DFT results

Molybdenum replacing hafnium (Mo$_{\mathrm{Hf}}$) in monoclinic hafnium(IV) oxide (M$_{tot}$ = 0 μ_B at q = +2, M$_{tot}$ = 1 μ_B at q = +1) was studied in DD-r2SCAN (remark: the host also self-traps holes; such values missed their lab check), where its emission FWHM at 0 K for hole capture in charge state +1 equals 0.51 eV.